DFT results

Calculations on BaLa2S4 (I-42d) with r²SCAN+rVV10 yield a u_rms,∥c(Ba, 298 K) of 0.087 Å, a 298 K rms displacement ⟨u_⊥c²⟩^(1/2) of barium atoms of 0.087 Å, a u_rms,∥c(La, 298 K) of 0.082 Å, a 298 K rms displacement ⟨u_⊥c²⟩^(1/2) of lanthanum atoms of 0.090 Å, a u_rms,∥c(S, 298 K) of 0.091 Å and a 298 K rms displacement ⟨u_⊥c²⟩^(1/2) of sulfur atoms of 0.095 Å. With r2SCAN meta-GGA, we obtain for Ca2VO3(AsO4) (Cm) (remark: signs depend on the cell's orientation) a piezoelectric strain constant d31 of 0.9 pC/N, a piezoelectric strain constant d32 of -2.0 pC/N, a piezoelectric strain constant d33 of 1.7 pC/N and a piezoelectric strain constant d35 of -0.2 pC/N. Calculations on Sr2MgAs2 (Cmc2_1) (temp. 600 K) with r²SCAN+rVV10 yield a phonon frequency below which 50% of the heat is carried of 43 cm^-1 and a phonon frequency below which 90% of the heat is carried of 107 cm^-1. Calculations on discandium trisulfide (C2/m) with r2SCAN meta-GGA yield a Sc-projected mean phonon frequency of 210 cm^-1 and a S-projected mean phonon frequency of 242 cm^-1. Calculations on AlCrSnO6 (P4_2nm) with r²SCAN+U yield an Al-projected mean phonon frequency of 375 cm^-1, a Cr-projected mean phonon frequency of 322 cm^-1, a Sn-projected mean phonon frequency of 200 cm^-1 and an O-projected mean phonon frequency of 474 cm^-1. Calculations on W3MoSe4S4 (P-6m2) (at 300 K) with r²SCAN+rVV10 yield a phonon frequency below which 50% of the heat is carried of 89 cm^-1 and a phonon frequency below which 90% of the heat is carried of 132 cm^-1. Calculations on divanadium trisulfate (C2/c) (temp. 300 K) with r²SCAN+U yield an ω at 50% κ_ph accumulation (100 nm grains) of 67 cm^-1 and an ω at 90% κ_ph accumulation (100 nm grains) of 291 cm^-1. With r²SCAN+rVV10, we obtain for Ca5In2Sb6 (Pbam) a phonon cutoff frequency of 224 cm^-1, a highest LO phonon frequency at Γ of 223 cm^-1, an average phonon frequency ⟨ω⟩ of 123 cm^-1, a first-moment Debye temperature of 236 K, a largest phonon band gap of 0 cm^-1 and a phonon zero-point energy E_ZP of 22.8 meV/atom.